Computed values

Q: What does r2SCAN give for a neutral Hf vacancy in HfZrAu2 (P4mm) (32-atom cell)?
A: The mean radial displacement of the defect's first coordination shell (positive outward) is -0.075 Å and the largest host-atom relaxation distance is 0.285 Å.

Q: What does PBEsol give for Ru substituting for Cu in SrCu2O3 (Cmmm) (1 in 12) (remark: doubtful: two programs disagree under PBEsol)?
A: The substitutional energy is 0.9 eV.

Q: What does r2SCAN give for a (001) film of SrCo4Ge6 (about 8 Å thick (on the ordered crystal's own axes))?
A: The electron affinity is 4.4 eV.

Task: estimate the PET-OMAD-S (machine-learned potential) result for Pt3SeTe5 (P31m).
Answer: formation energy from the elements -0.4 eV atom⁻¹

Task: estimate the r2SCAN result for Al2NiPtTi2 (P-6m2).
Answer: lattice parameter a 4.339 Å and c lattice constant 5.361 Å

Task: estimate the HSE06 result for a (11-20) film of Zr2WVC4 (about 8 Å thick, with Nb for the outermost Zr) (remark: doubtful: the cells may differ in a second way, such as a distortion that only some of them made, so their differences needn't come from the stated change).
Answer: near-Fermi-level density of states (DOS, window half-width ≈ 0.2 eV) 0.318 states/eV per atom

Task: estimate the HSE06 result for the (110) surface of Ti5Rh4Pd (P4/mmm) (8.2 Å film).
Answer: work function φ 4.3 eV

Task: estimate the SevenNet-l3i5 (machine-learned potential) result for W3V2Ta (P4/mmm).
Answer: Voigt–Reuss–Hill shear modulus 52.78 GPa, E_Hill 148.0 GPa, second-order elastic constant C11 324.8 GPa, second-order elastic constant C12 224.0 GPa, second-order elastic constant C13 223.5 GPa and second-order elastic constant C33 285.6 GPa

Q: What does rVV10 give for a 2D form of FeCa2O3Br (P4/nmm) (1-layer slab) (remark: not the ground state)?
A: The near-Fermi-level density of states (DOS, window half-width ≈ 0.2 eV) is 0.463 states/eV per atom, the spin polarization near the Fermi level is -77.91 % and the highest spin magnetic moment among all atomic sites is 3.302 Bohr magnetons.

Q: What does PBEsol give for a neutral Pb antisite on the Ba site (site 1 of 2) in PbTi2Ba3O9 (Amm2) (vs. pure elements, 30 atoms/cell)?
A: The E_form is 4.2 eV.

Q: What does MS1 give for InLa3Mg2 (110) (P4/mmm) (8.3-Å-thick slab)?
A: The near-Fermi-level density of states (DOS, window half-width ≈ 0.2 eV) is 1.171 states/eV per atom.

Q: What does r2SCAN give for TiSnAg2S4 (010) (Pmn2_1) (13.1-Å-thick slab)?
A: The IP is 5.7 eV.

Task: estimate the HISS result for the (010) surface of V5Ru6Zn (Cmmm) (18.9 Å film).
Answer: work function φ 5.0 eV

Q: What does PBEsol give for a neutral vacancy on the Sr sublattice (site 2 of 2) in AgAu3Sr2 (Cm) (vs. pure elements, 24 atoms/cell)?
A: The E_form is 3.1 eV.

Q: What does PBEsol give for a neutral vacancy on the Pt sublattice (site 3 of 4) in CuPt8Y3 (Cm) (vs. pure elements, 36 atoms/cell)?
A: The E_form is 2.3 eV.

Q: What does PBEsol give for Ta2Sr3O8 (R-3m) (remark: doubtful)?
A: The directional harmonic mean hole mass ⟨1/mh*⟩⁻¹ is 2.148 m₀.

Task: estimate the RS-DDH result for a neutral Al-on-Ga antisite in Li3AlGa2O6 (C2/m) (36-atom cell).
Answer: theoretical largest eigenvalue gap in the neighborhood of the Fermi level 7.560 eV and theoretical E_gap (HOMO-LUMO) 7.560 eV

Q: What does PBEsol give for a 2D form of PtSn2Hf2Se10?
A: The IP is 5.6 eV.

Task: estimate the BLYP result for clinopyroxene FeCaGe2O6 (001) (10.4-Å-thick slab).
Answer: net magnetization 0.4 μB per atom

Task: estimate the r2SCAN result for Ni at the Si position in cadmium silicon diphosphide chalcopyrite (sublattice concentration 1/8).
Answer: lattice parameter a 5.684 Å, c lattice constant 10.44 Å, mean dopant–neighbour distance over the 4 closest atoms 2.183 Å and relative change in mean atomic volume -0.730 %

Q: What does rVV10 give for Ag substituting for Sb in Sb2Se2Te (R-3m) (1 in 14)?
A: The lattice parameter a is 4.197 Å, the c lattice constant is 29.14 Å, the mean dopant–neighbour distance over the 6 closest atoms is 2.986 Å and the relative change in mean atomic volume is -2.166 %.

Task: estimate the HISS result for Cu at the Si position in thortveitite-type indium pyrosilicate (sublattice concentration 1/6).
Answer: theoretical E_gap (HOMO-LUMO) 2.242 eV, cell spin magnetic moment 3 Bohr magnetons and highest spin magnetic moment among all atomic sites 1.172 Bohr magnetons

Task: estimate the r2SCAN result for Mg at the Li position in AlPdZrLi (F-43m) (sublattice concentration 1/8).
Answer: lattice parameter a 6.366 Å, mean dopant–neighbour distance over the 8 closest atoms 2.803 Å and relative change in mean atomic volume 1.278 %

Q: What does HSE06 give for a neutral vacancy on the Te sublattice (site 1 of 4) in Cd6SSeTe4 (P3m1) (36-site supercell)?
A: The theoretical largest eigenvalue gap in the neighborhood of the Fermi level is 1.119 eV and the theoretical E_gap (HOMO-LUMO) is 1.119 eV.